Simulation summary

| compound | symmetry | case | theory | surface energy [J/m²] |
|---|---|---|---|---|
| Ir₆LiNb | Fm-3m | (111)-oriented surface | r2SCAN | 2.3 |
| CaGa₂N₂ | P6₃/mmc | (10-10)-oriented surface | r2SCAN | 1.2 |